Ru(10$\bar{1}$5): cyclo[CCH(O)CHCHCH]* → cyclo[CCCH(O)CHCH]* + H* / optB88-vdW//rev-vdW-DF2 (remark: the same calculation in rev-vdW-DF2 missed its lab check) / energy barrier for the surface reaction from the adsorbed initial state: 0.62 eV
bond scission of adsorbed MoO$_2$I$_2$ that gives MoOI$_2$* and O* on molybdenum (110) / optB88-vdW//rev-vdW-DF2 (remark: the same calculation in rev-vdW-DF2 missed its lab check; it probably has a faster way to split) / energy barrier for the surface reaction from the adsorbed initial state: 0.40 eV / TS energy vs. gas-phase reactant: -5.74 eV